Calculated properties

According to r2SCAN, monoclinic NpO8P2Rb3 [C2/m, #12] has a J_s of 0.20 T.